We ran r2SCAN on a selenium substitutional on antimony in ordered Ga0.5Al0.5P0.75Sb0.25 (space group No. 6) (sublattice concentration 1/4) and found that its substitution energy is -0.17 eV.

When a neutral La vacancy (site 1 of 2) in La3ScSn12 (space group P4/mmm) (32-atom cell, from the pure elements) is calculated with r2SCAN+SOC (remark: doubtful: it includes the strain energy of another functional's geometry), the defect formation energy is 2.90 eV.

When In substituting for Ge in Mg3ZnGe2O8 (space group R-3m) (1 in 4) is calculated with HSE06 (remark: doubtful: it includes the strain energy of another functional's geometry), the substitution energy is 3.60 eV.

When a neutral copper vacancy (site 3 of 5) in InCu10La (space group No. 47) (24-atom supercell, elemental reference states) is calculated with PBEsol, the defect formation energy is 0.83 eV.

We ran HSE06 on Pb4AuAgCa2 (space group No. 115) and found that its density of states within about 0.4 eV of the Fermi level is 0.391 states/eV per atom.

We ran HSE03 on a neutral tellurium antisite on the silver site (site 2 of 2) in ZrAg2Rb2Se2Te2 (space group No. 5) (36-atom supercell) and found that its computed widest gap near the Fermi level is 1.280 eV, its net spin moment of the cell is 1 μB and its largest spin moment on one atom is 0.171 μB.

When Au substituting for Ta (6-fold site) in Ta4AlC3 (space group P63/mmc) (3.12% Au) is calculated with PBEsol, the density of states within about 0.4 eV of the Fermi level is 0.289 states/eV per atom.

When ZrNb3Fe8 (space group R3m) is calculated with PBEsol, the density of states within about 0.4 eV of the Fermi level is 1.299 states/eV per atom, the spin polarisation near the Fermi level is -9.61 % and the largest spin moment on one atom is 1.257 μB.

We ran r2SCAN+rVV10 on a neutral Cr vacancy in CrGe2F6 (space group P-1) (36-atom cell, from the pure elements) (remark: doubtful) and found that its defect formation energy is 0.58 eV.

When the (11-20) VS surface (space group No. 187) (film thickness 10.9 Å) is calculated with LDA, the net moment is 0.24 μB per atom.

When Na8SbSe7 (space group No. 8) (middle dopant–dopant configuration) is calculated with r2SCAN+rVV10 (remark: doubtful), the interaction energy of the pair (negative for attraction) is -0.714 eV.

We ran r2SCAN on Ga2CuPtCa (space group No. 129) and found that its lattice constant a is 4.297 Å, its lattice constant c is 9.901 Å, its density is 7.962 g/cm³, its mean distance to the nearest neighbour is 2.618 Å and its shortest distance between two atoms is 2.426 Å.

When a (001)-oriented film of ZnNi4O5 (around 7 Å thick, {110} surface in the parent cubic setting, substitutional Co on the outermost Ni sites) is calculated with r2SCAN, the net moment is 1.00 μB per atom.

We ran HSE06 on the (10-10) Co2Fe7 surface (space group No. 164) (film thickness 13.7 Å) and found that its work function is 4.20 eV.

We ran WC on a (010)-oriented film of Mg2BN2Br (thickness ~10 Å, P replacing the outermost B atoms) and found that its ionization potential is 4.74 eV.

We ran LDA on Al2AuAg (space group No. 2) and found that its computed band gap is 0.00 eV.